Simulation summary

At the r2SCAN+D3(BJ) level, InAl3Se4 (P63mc) shows a cell volume per atom of 26.0 Å³ per atom.
At the DD-RSH-CAM level, Cs2SeI4 (I4/mmm) (ε_biax = -1.2% in the (001) plane) shows a calculated smallest direct gap of 3.577 eV.
At the PBEsol level, TiNbNi2Zn2 (P-3m1) (+1% uniaxial strain along [1-100]) shows a minimum optical phonon frequency ω_min at the Γ point (imaginary modes negative) of 104.5 cm-1.
At the HSE06+D3(BJ) level, 1T-HfTe2 (P-3m1) (remark: without LO-TO splitting) shows a top zone-centre optical mode of 199 cm-1.
At the SevenNet-l3i5 (machine-learned potential) level, KRhF6 (R-3) shows a minimum optical phonon frequency ω_min at the Γ point (imaginary modes negative) of 53.74 cm-1.
At the MACE-MPA-0 (machine-learned potential) level, AlInGa2S4Se2 (P1) (uniaxial strain ∥ [010]: +1.6%) shows a cell volume per atom of 25.4 Å³ per atom.
At the r²SCAN level, double perovskite Ba2InSbO6 (remark: without LO-TO splitting) shows a top zone-centre optical mode of 750 cm-1.
According to PBEsol, CaCuNiP2 (I-4m2) has an electrical resistivity at 300 K of 12.2 μΩ-cm.
At the M11-L level, Al3PAsSb (P3m1) (ε_biax = +0.8% in the (11-20) plane) shows a calculated band gap Eg of 1.31 eV.
According to r²SCAN, Y2Sc2AlN5 (R3m) (-1% uniaxial strain along [1-100]) has a minimum optical phonon frequency ω_min at the Γ point (imaginary modes negative) of 103.2 cm-1.
At the vdW-DF-cx level, Na2PbCdCl6 (R3) shows a me* of 0.85 m₀.
At the PBEsol level, ZnAsInS4 (Imma) shows an elastic Debye temperature θD of 312.0 K.
At the PBEsol level, Pd7Au (Fm-3m) (remark: without LO-TO splitting) shows a top zone-centre optical mode of 226 cm-1.
According to HSE06, LiScNiSi (F-43m) has a calculated band gap Eg of 0.97 eV.
At the PET-OMat-S (machine-learned potential) level, AgGa5S4Se4 (P-42m) shows a cell volume per atom of 24.4 Å³ per atom.
According to LDA, TiRhAl2 (P-6m2) (in the TiAgAl2 lattice) has a minimum optical phonon frequency ω_min at the Γ point (imaginary modes negative) of 110.7 cm-1.